{"compound": "SrBe2F6", "space_group": "P2", "method": "DFT-HSE06", "magnetic moment [μB per atom]": 0.00}
{"compound": "RbLi2Sb", "space_group": "Fm-3m", "method": "DFT-r2SCAN", "magnetic moment [μB per atom]": 0.00}
{"compound": "HT-TiPtGe", "method": "DFT-r2SCAN", "magnetic moment [μB per atom]": 0.00}
{"compound": "K3Au3SbAs", "space_group": "R3m", "method": "r2SCAN+rVV10", "magnetic moment [μB per atom]": 0.00}